DFT results

1. rhombohedral KMg2Cd2As3 [R-3m, No. 166], (11-20) facet, thickness t = 8.8 Å: HSE06 calculated lowest direct bandgap 1.580 eV